First-principles data

1. the aqueous cleavage of the Si-H bond of SiH(SiH3)F-H (a cluster model of silicon) by OH⁻, 3 further explicit waters, etchant at 1 mol/L, associative path: PBE0-D3(BJ)/SMD//B3LYP-D4 (remark: this method missed its lab check; no saddle was found, so a constrained structure stands in for it) Gibbs energy of the first transition state relative to the separated reactants (Si-O forms and H transfer, 25 °C) 30.0 kJ/mol, Gibbs energy of the second transition state relative to the separated reactants (Si-H breaks, 25 °C) 18.2 kJ/mol
2. wet-etch step in which aqueous OH⁻ breaks the Si-H bond of the silicon model cluster Si(SiH<sub>3</sub>)<sub>3</sub>-H, no additional explicit waters, 1 M etchant, associative pathway: r2SCAN-D4/SMD//B3LYP-D4 (remark: this method missed its lab check; no saddle was found, so a constrained structure stands in for it; with so few waters the separated reactants lie too high, so the etchant seems too reactive) Gibbs energy of the first transition state relative to the separated reactants (Si-O forms, 25 °C) 26.6 kJ/mol